Simulation summary

crystal & symmetry & case & experiment & method & remark & result \\
\hline
RhTe2 (rhodium ditelluride) & P-3m1 & at the lattice parameters of NiTe2 & - & LDA & - & electronic density of states near the Fermi level (within about 0.2 eV) 0.502 states/eV per atom; ⟨vF⟩ 7.256 10⁵ m/s \\
L12 Ni3Pt & Pm-3m & - & - & PBE & - & electronic density of states near the Fermi level (within about 0.2 eV) 1.634 states/eV per atom; ⟨vF⟩ 2.509 10⁵ m/s; spin polarization ratio near the Fermi energy -67.34 %; polycrystalline shear modulus in the Voigt-Reuss-Hill approximation 90.94 GPa; isotropic Young's modulus in the Voigt–Reuss–Hill (VRH) scheme 237.6 GPa; elastic tensor component C11 282.7 GPa \\
Pd & Fm-3m & - & - & r2SCAN & - & electronic density of states near the Fermi level (within about 0.2 eV) 2.050 states/eV per atom; ⟨vF⟩ 2.899 10⁵ m/s \\
MnAg2GeSe4 & I-42m & - & - & PBE & not the ground state; doubtful & electronic density of states near the Fermi level (within about 0.2 eV) 0.019 states/eV per atom \\
D022 Al3Mo & - & - & - & optB88-vdW & - & electronic density of states near the Fermi level (within about 0.2 eV) 0.820 states/eV per atom; ⟨vF⟩ 2.875 10⁵ m/s \\
LaBr2 (lanthanum(II) bromide) & - & two-dimensional crystal, +2% in-plane biaxial strain & - & r²SCAN+D3(BJ) & - & electronic density of states near the Fermi level (within about 0.2 eV) 1.533 states/eV per atom \\
AlMn3 & Fm-3m & - & - & PBE & not the ground state & electronic density of states near the Fermi level (within about 0.2 eV) 1.392 states/eV per atom; ⟨vF⟩ 1.571 10⁵ m/s; spin polarization ratio near the Fermi energy 25.16 %; max. atomic spin moment ms 0.878 μB \\
ZrSnSe3Te & - & sheet, +1.5% biaxial strain in its plane & - & r²SCAN+rVV10+SOC & - & electronic density of states near the Fermi level (within about 0.2 eV) 0.180 states/eV per atom; strain energy per atom 4.478 meV/atom; average in-plane stress σ2D (+ tensile, − compressive) 1.060 N/m \\
hcp osmium & - & +1% (11-20) biaxial strain & - & PBEsol & - & electronic density of states near the Fermi level (within about 0.2 eV) 0.606 states/eV per atom; ⟨vF⟩ 7.859 10⁵ m/s; strain energy per atom 8.085 meV/atom; ⟨σ∥⟩ (tension positive) 8.980 GPa \\
FeCo & R-3m & initially R-3m & Fe0.5Co0.5 (alloy): ordered moment 2.9 μB (for Fe, neutron diffraction) & PBEsol & - & electronic density of states near the Fermi level (within about 0.2 eV) 1.086 states/eV per atom; spin polarization ratio near the Fermi energy -56.86 %; max. atomic spin moment ms 2.519 μB \\
TiSSe & P-3m1 & uniaxial [1-100] strain of -1% & - & PBE+D3(BJ) & - & electronic density of states near the Fermi level (within about 0.2 eV) 0.279 states/eV per atom; strain energy per atom 0.862 meV/atom; tension-positive uniaxial stress -1.241 GPa \\
Si3GeSn2 & Imm2 & +2% (001) biaxial strain, out-of-plane dimension fixed & - & PBE & doubtful & electronic density of states near the Fermi level (within about 0.2 eV) 0.088 states/eV per atom \\